First-principles data

Crystal  Symmetry  System  Method  Remark  Result
YRuIr  Imma  +1.5% (001) biaxial strain  PET-OMAD-S (machine-learned potential)  -  strain energy Es 5.203 meV atom⁻¹; mean in-plane stress (negative in compression) 3.107 GPa
Cu2PtAl3  Cmmm  -  r²SCAN+SOC  -  ΔEf -0.47 eV/atom
WRu2Ni  P4/mmm  -  AM05  -  electronic density of states near the Fermi level (within about 0.2 eV) 0.595 states/eV per atom; avg. Fermi velocity vF 4.575 10⁵ m/s
TiMo2  P4/nmm  -  GGA-PBEsol  -  mean atomic volume 15.6 Å^3/atom
KBaYWO6  F-43m  -  PET-OMAD-S (machine-learned potential)  -  lowest ω_opt(Γ) (< 0 if imaginary) 43.67 cm^-1
LaCoAgSi2  F222  -  AM05  doubtful: it includes the strain energy of another functional's geometry  mixing energy relative to LaAg2Si2 and LaCo2Si2 in the I4/mmm structure 156.9 meV atom⁻¹
Mg3MnSe2Te2  R3m  -  PET-OMat-S+D3(BJ) (machine-learned potential)  not the ground state  incompressibility 43 GPa
Al6WO12  R-3  -  GGA-PBEsol  -  ΔEf -2.79 eV/atom
In7P2As2Sb3  I-4m2  -  PET-MAD-S 1.6 (machine-learned potential)  -  GH 24.38 GPa; Hill Young's modulus EH 63.27 GPa; stiffness matrix element C11 89.12 GPa; stiffness matrix element C12 24.78 GPa; stiffness matrix element C13 41.67 GPa; stiffness matrix element C33 74.16 GPa
Zr5TiO3  P31m  -  SevenNet-0 (machine-learned potential)  -  GH 38.86 GPa; Hill Young's modulus EH 109.5 GPa; ω_max(Γ) of the simulation cell 432.7 cm^-1; mixing energy relative to Ti2O and Zr2O in the P-3m1 structure -37.03 meV atom⁻¹; Hill-averaged Poisson ratio 0.409; longitudinal acoustic velocity (polycrystalline average) 6.094 km s⁻¹
Zn3Al2S5Se  R3  -1.5% (0001) biaxial strain  GGA-PBEsol  -  theoretical min. direct gap 2.473 eV
Mg4TiAg  P4/mmm  -  PET-MAD-S 1.6 (machine-learned potential)  without LO-TO splitting  highest phonon wavenumber at q = 0 (without LO–TO splitting) 266 cm^-1
Ta3C2  P-3m1  -  PET-MAD-S 1.6 (machine-learned potential)  -  ΔEf -0.69 eV/atom
GaNbO4  F-43m  -  r²SCAN  doubtful  mh* (harmonic average over directions) 3.850 m0
Hf3MoN4  Pmm2  -  r²SCAN  -  mean atomic volume 11.2 Å^3/atom
Y2CoRu3P4  C222  -  r²SCAN  -  distance from Co to its farthest first-shell neighbor 2.291 Å